Simulation summary

Crystal & Symmetry & Method & Result \\
\hline
LiTl₂PaS₄ & P2/m, monoclinic & r²SCAN + SOC & hole-band spin splitting 0.00 meV; α (VB spin splitting) 0.00 eV Å; CB spin splitting 0.00 meV; spin-splitting strength α in the conduction band 0.00 eV Å \\
CsRb₃In₂Br₆ & C2/m, monoclinic & r²SCAN + SOC & hole-band spin splitting 0.00 meV; α (VB spin splitting) 0.00 eV Å; CB spin splitting 0.00 meV; spin-splitting strength α in the conduction band 0.00 eV Å \\
CaIn₂As₂ & P6₃/mmc, hexagonal & r²SCAN + SOC & hole-band spin splitting 0.00 meV; α (VB spin splitting) 0.00 eV Å; CB spin splitting 0.00 meV; spin-splitting strength α in the conduction band 0.00 eV Å \\
Sr₂Ca₂Sb₂O & I4/mmm, tetragonal & r²SCAN + SOC & hole-band spin splitting 0.00 meV; α (VB spin splitting) 0.00 eV Å; CB spin splitting 0.00 meV; spin-splitting strength α in the conduction band 0.00 eV Å \\
Cs₂NaScP₂ & Ibam, orthorhombic & r²SCAN + SOC & hole-band spin splitting 0.00 meV; α (VB spin splitting) 0.00 eV Å; CB spin splitting 0.00 meV; spin-splitting strength α in the conduction band 0.00 eV Å \\
Tl₃(SeO₄)F & P4̄3m, cubic & r²SCAN + SOC & hole-band spin splitting 0.00 meV; CB spin splitting 0.00 meV \\
RbGeI3 & Pnma & r²SCAN + SOC & hole-band spin splitting 0.00 meV; α (VB spin splitting) 0.00 eV Å; CB spin splitting 0.00 meV; spin-splitting strength α in the conduction band 0.00 eV Å \\
wolframite-type InVO₄ & - & r²SCAN + SOC & hole-band spin splitting 0.00 meV; α (VB spin splitting) 0.00 eV Å; CB spin splitting 0.00 meV; spin-splitting strength α in the conduction band 0.00 eV Å \\
CaSiF₆ & R3̄, rhombohedral & r²SCAN + SOC & hole-band spin splitting 0.00 meV; α (VB spin splitting) 0.00 eV Å; CB spin splitting 0.00 meV; spin-splitting strength α in the conduction band 0.00 eV Å \\
Rb2Se2O7 & C2/c & r²SCAN + SOC & hole-band spin splitting 0.00 meV; α (VB spin splitting) 0.00 eV Å; CB spin splitting 0.00 meV; spin-splitting strength α in the conduction band 0.00 eV Å \\
K₂MgPd₂O₆ & C2/m, monoclinic & r²SCAN + SOC & hole-band spin splitting 0.00 meV; α (VB spin splitting) 0.00 eV Å; CB spin splitting 0.00 meV; spin-splitting strength α in the conduction band 0.00 eV Å \\
C₁₅H₁₁N₃O₃ & Cc, monoclinic & r²SCAN + SOC & hole-band spin splitting 0.00 meV; CB spin splitting 0.00 meV \\
NaCdInBr₆ & P312, trigonal & r²SCAN + SOC & hole-band spin splitting 57 meV; α (VB spin splitting) 0.25 eV Å; CB spin splitting 0.00 meV \\
wurtzite-derived Mg₂PN₃ & - & r²SCAN + SOC & hole-band spin splitting 0.00 meV; CB spin splitting 0.00 meV \\
Ba₃(SeO₃)₂Br₂ & C2/c, monoclinic & r²SCAN + SOC & hole-band spin splitting 0.00 meV; α (VB spin splitting) 0.00 eV Å; CB spin splitting 0.00 meV; spin-splitting strength α in the conduction band 0.00 eV Å \\
Be₃(PO₄)₂ & C2/c, monoclinic & r²SCAN + SOC & hole-band spin splitting 0.00 meV; α (VB spin splitting) 0.00 eV Å; CB spin splitting 0.00 meV; spin-splitting strength α in the conduction band 0.00 eV Å \\